| crystal | space group | functional | shear modulus [GPa] | Young's modulus [GPa] |
|---|---|---|---|---|
| KAuI2 | I4/mcm | r²SCAN+rVV10 | 6 | 15 |